Calculated properties

F at an interstitial site adjacent to Al at the Ga position in gallium nitride (charge 0, spin 1/2, about Cs symmetry, nucleus: N with 4 Ga at 1.93 to 1.97 Å, 2.69 Å from the atom with the most spin) was studied in PBEsol on HSE06 geometries (remark: this charge is never the stable one), where its isotropic hyperfine parameter A_iso of ¹⁴N equals 15.0 MHz, its axial part b of the ¹⁴N hyperfine interaction (A∥ = a_iso + 2b) equals 5.10 MHz, its quadrupolar coupling constant CQ for nitrogen-14 equals 0.20 MHz and its local spin population from Voronoi analysis equals 0.098 electrons. B at the Al position adjacent to B at the Al position in aluminum nitride (charge +1, spin 1/2, about C1 symmetry, nucleus: N with 1 B at 1.60 Å and 2 Al at 1.94 to 1.96 Å, with the most spin) was studied in PBEsol on HSE06 geometries, where its isotropic hyperfine parameter A_iso of ¹⁴N equals 20.3 MHz, its axial part b of the ¹⁴N hyperfine interaction (A∥ = a_iso + 2b) equals 32.7 MHz, its quadrupolar coupling constant CQ for nitrogen-14 equals 4.26 MHz and its local spin population from Voronoi analysis equals 0.704 electrons. The N vacancy adjacent to C at the N position in h-boron nitride (at the measured lattice, charge +1, spin 1/2, about Cs symmetry, nucleus: N with 3 B at 1.41 to 1.47 Å, 2.48 Å from the atom with the most spin) was studied in DD-PBE0 on HSE06 geometries, where its isotropic hyperfine parameter A_iso of ¹⁴N equals 1.62 MHz, its axial part b of the ¹⁴N hyperfine interaction (A∥ = a_iso + 2b) equals 2.35 MHz, its quadrupolar coupling constant CQ for nitrogen-14 equals -0.72 MHz and its local spin population from Voronoi analysis equals 0.043 electrons.